First-principles data

Y5Sn3 [P63/mcm], Lu substituting for Y (15-fold site), 1 in 20; hybrid DFT (HSE06) (remark: doubtful: it includes the strain energy of another functional's geometry); energy of substitution: 0.25 eV
monoclinic ZrHfCa2Sb4 [P2/m]; WC; D(E) averaged from about 0.4 eV below to about 0.4 eV above EF: 0.272 states/eV per atom
V2Pd3 [Cmcm], (110) surface, 8.9 Å film; MS-B86bl; D(E) averaged from about 0.2 eV below to about 0.2 eV above EF: 1.024 states/eV per atom
tetragonal AlCu3Co(110) [I4mm], 3.8 Å film; hybrid DFT (HSE06) (remark: doubtful: the result may owe much to the strain of another method's geometry); highest spin magnetic moment among all atomic sites: 2.081 μB
NbMo3As6 [Cm]; hybrid DFT (HSE06); D(E) averaged from about 0.4 eV below to about 0.4 eV above EF: 0.325 states/eV per atom
tetragonal Cu3Ag2(100) [P4/mmm], 9.8 Å film; MACE-MPA-0 (machine-learned potential); surface formation energy: 1.09 J m-2
tetragonal Pt3Fe2Mo(110) [P4/mmm], 3.8 Å film; DFT (LDA); WF: 5.00 eV
monoclinic Zn3MgO4 [P2_1/m], neutral vacant zinc site (VZn) (site 1 of 3), 32-atom cell; DFT (r2SCAN); total spin moment per cell: 2 μB; highest spin magnetic moment among all atomic sites: 0.210 μB
trigonal AlMo2(10-11) [P-3m1], 6.6 Å film; DFT-PBEsol; D(E) averaged from about 0.2 eV below to about 0.2 eV above EF: 0.650 states/eV per atom
trigonal CrMo3Ta2C6 [P3m1], neutral vacant tantalum site (VTa) (site 1 of 2), 48-atom cell; DFT-PBEsol; D(E) averaged from about 0.4 eV below to about 0.4 eV above EF: 0.401 states/eV per atom
trigonal Ni2RhTe6(10-10) [P-31m], 11.6 Å film; hybrid DFT (HSE06); theoretical bandgap: 0.00 eV
monoclinic GaZnMgAuCa [C2]; PET-MAD-S 1.6 (machine-learned potential); bulk modulus B0: 63 GPa